First-principles data

According to r2SCAN+rVV10, potassium yttrium plutonium selenide (K4Y3PuSe8) [R-3m] has a net magnetic moment μ of 0.31 μB per atom.

According to r2SCAN+U, barium nickel platinum oxide (Ba2NiPtO6) [Fm-3m] has a net magnetic moment μ of 0.40 μB per atom.

According to r2SCAN, potassium yttrium osmium oxide (KY2OsO6) [P21/c] has a net magnetic moment μ of 0.00 μB per atom.

At the r2SCAN level, the Nb-Co-Ru-Ga compound NbCoRuGa [F-43m] shows a net magnetic moment μ of 0.00 μB per atom.

According to r2SCAN+rVV10, rubidium protactinium neptunium sulfide (Rb4Pa3NpS12) [Im-3m] has a net magnetic moment μ of 0.05 μB per atom.

According to r2SCAN, WMo2Cr3 [Cmmm] has a net magnetic moment μ of 0.09 μB per atom.

According to r2SCAN, lanthanum cobalt ruthenium germanide (La2Co3RuGe4) [P-4m2] has a net magnetic moment μ of 0.00 μB per atom.

According to r2SCAN+rVV10, AgTeO4 [P2/m] has a net magnetic moment μ of 0.00 μB per atom.

According to r2SCAN, Ca9Ga10Nb2Si6O42 [P1] has a net magnetic moment μ of 0.03 μB per atom.

At the r2SCAN level, gadolinium platinum phosphide (GdPtP) [P-6m2] shows a net magnetic moment μ of 2.41 μB per atom.

According to r2SCAN, Ba2Co5Ge4 [C2/m] has a net magnetic moment μ of 0.00 μB per atom.

According to r2SCAN, the Ca-Ni-Au compound CaNi4Au8 [I4/mmm] has a net magnetic moment μ of 0.00 μB per atom.